the gas-phase reaction Ni(CH2CHCH2)2 → Ni + CH2CHCH2CH2CHCH2 was studied in r2SCAN-D4//PBE0-D3(BJ) (remark: the same calculation in ωB97M-V missed its lab check on main-group barriers; the saddle lies below the separated products; the products need a change of spin), where its one-step enthalpy of activation, 298 K equals 131.7 kJ mol⁻¹. the reaction Al(iPr-amd)(C2H5)2* → Al(C2H5)2* + iPr-amd* on Al-terminated θ-CuAl2(001) (iPr-amd: N,N'-diisopropylacetamidinate) was studied in rev-vdW-DF2 (remark: this method missed its lab check; the saddle has no imaginary mode on a rigid slab; DFT didn't follow the whole path), where its E$_{a}$ from the adsorbed reactant equals 0.72 eV and its transition-state energy relative to the gas-phase reactant equals -0.29 eV.